DFT results

compound  case  functional  remark  ⁶⁷Zn quadrupolar coupling constant C_Q [MHz]
amorphous InGaZnO4 of low density (4.75 g/cm³)  Zn atom (bonded to 4 O; to 5 O without the defect; 3.34 Å from the defect) at interstitial H (charge +1; as a hydroxyl; nearest metals In at 2.6 Å, In at 2.6 Å, In at 3.0 Å, Ga at 3.0 Å and Zn at 3.3 Å)  HSE06 on r²SCAN geometries  such values missed their lab check; a learned potential made the glass  -15.0